DFT results

| Crystal | Space group | Case | Method | Remark | Principal ¹¹B hyperfine value (smallest in size) [MHz] | Principal ¹¹B hyperfine value (middle in size) [MHz] | Principal ¹¹B hyperfine value (largest in size) [MHz] | Core-polarization part of the isotropic ¹¹B hyperfine coupling [MHz] |
|---|---|---|---|---|---|---|---|---|
| wurtzite AlN | - | B–vacancy complex (B(Al)–V(Al)), charge 0, spin 3/2, about C1 symmetry, nucleus: B with 4 N at 1.59 to 1.67 Å, part of the defect, 1.59 Å from the atom with the most spin | HSE06 hybrid DFT | in a test radical the isotropic part was over 25% off the all-electron value | -5.88 | -8.22 | -8.89 | 0.67 |
| h-BN | P6_3/mmc, hexagonal | H–H complex (H(i)–H(i)), at the measured lattice, charge +1, spin 1/2, about Cs symmetry, nucleus: B with 1 H at 1.34 Å and 3 N at 1.46 to 1.56 Å, 1.34 Å from the atom with the most spin | HSE06 hybrid DFT | this charge is never the stable one; in a test radical the isotropic part was over 25% off the all-electron value | 12.6 | -22.0 | -23.4 | -9.97 |
| diamond cubic Si | Fd-3m, cubic | B–Zn complex (B(Si)–Zn(Si)), charge 0, spin 1/2, about Cs symmetry, nucleus: B with 3 Si at 2.04 Å, part of the defect, 4.29 Å from the atom with the most spin | HSE06 hybrid DFT | the ground state is unsure; probably depends on the cell's size; in a test radical the isotropic part was over 25% off the all-electron value | -0.02 | 1.40 | -1.66 | -1.05 |
| 4H-SiC | - | B–O complex (B(C)–O(C)), 4H polytype, charge 0, spin 1/2, on the hexagonal site of C and the quasi-cubic site of C, about Cs symmetry, nucleus: B with 4 Si at 1.89 to 1.96 Å, part of the defect, 3.16 Å from the atom with the most spin | HSE06 hybrid DFT | in a test radical the isotropic part was over 25% off the all-electron value | 0.00 | -1.90 | -2.10 | -0.17 |